{"compound": "GaTe", "system": "two-dimensional crystal", "method": "PBE+D3(BJ)", "E_vac − E_CBM [eV]": 3.88}
{"compound": "HfZr2S6", "system": "neutral zirconium-site vacancy (V_Zr) in a sheet, supercell of 27 atoms", "method": "DFT-HSE06", "remark": "doubtful", "E_vac − E_CBM [eV]": 4.78}
{"compound": "ilmenite-type MgTiO3", "system": "(0001) face, 14.0 Å thick layer", "method": "DFT-r2SCAN", "E_vac − E_CBM [eV]": 1.63}
{"compound": "InGa2N3", "space_group": "Imm2", "system": "(010) surface, 15.0 Å film", "method": "HSE06@PBE", "E_vac − E_CBM [eV]": 4.94}
{"compound": "Si", "system": "(110) face, 5.8-Å-thick slab passivated with hydrogen", "method": "DFT-HSE06", "E_vac − E_CBM [eV]": 3.11}
{"compound": "orthorhombic RbAuO2", "space_group": "Cmcm", "system": "(100) face, 7.1 Å thick layer", "method": "DFT-PBE", "E_vac − E_CBM [eV]": 2.87}
{"compound": "hexagonal LaH2F", "space_group": "P6/mmm", "system": "(11-20) face, 4.1 Å thick layer", "method": "DFT-r2SCAN", "E_vac − E_CBM [eV]": 1.39}
{"compound": "orthorhombic ordered Mg0.5Zn0.5O", "space_group": "Pmn21", "system": "(100) face, 9.9 Å thick layer", "method": "DFT-PBE", "E_vac − E_CBM [eV]": 3.65}
{"compound": "trigonal ScGe2SbS5", "space_group": "P3m1", "system": "two-dimensional crystal, layer count 1", "method": "DFT (LDA)", "remark": "doubtful", "E_vac − E_CBM [eV]": 5.75}
{"compound": "WSSe", "system": "two-dimensional crystal", "method": "DFT-PBE", "remark": "doubtful", "E_vac − E_CBM [eV]": 3.36}
{"compound": "rhombohedral InGaS3", "space_group": "R32", "system": "(10-10) face, 3.7 Å thick layer", "method": "DFT-PBE", "E_vac − E_CBM [eV]": 4.51}
{"compound": "2H-WTe2", "system": "two-dimensional crystal, N = 2 layers", "method": "rev-vdW-DF2", "E_vac − E_CBM [eV]": 3.84}
{"compound": "ordered Sc0.5Al0.5N", "system": "(110) slab, t_film ≈ 8 Å, surface ∥ parent {100}_cubic, outermost Sc → Ga", "method": "DFT-PBE", "E_vac − E_CBM [eV]": 3.59}
{"compound": "rhombohedral InGaNAs", "space_group": "R3m", "system": "(11-20) face, 7.6 Å thick layer", "method": "WC", "E_vac − E_CBM [eV]": 4.51}
{"compound": "hexagonal BP", "space_group": "P63/mmc", "system": "two-dimensional crystal, N = 5 layers", "method": "DFT-r2SCAN", "E_vac − E_CBM [eV]": 5.18}
{"compound": "WMoSTe3", "space_group": "Cm", "system": "sheet, 1 layer", "method": "HSE06@PBE", "remark": "doubtful", "E_vac − E_CBM [eV]": 3.63}